Simulation summary

Within r2SCAN+D3(BJ), C20H18 in C2 is found to have a mean electron effective mass of 3.05 m_e.
Cs2CuRhF6 in Fm-3m was studied in r²SCAN, where its mean electron effective mass equals 1.27 m_e.
Within GGA-PBEsol, ordered Mg0.4Cd0.6S0.6Se0.4 in Imm2 (+0.5% uniaxial deformation along [001]) is found to have a mean electron effective mass of 0.15 m_e.
ordered MgCu2Si0.5Ge0.5S3Se in Cm (pressurized to 5 GPa) was studied in WC, where its mean electron effective mass equals 0.25 m_e.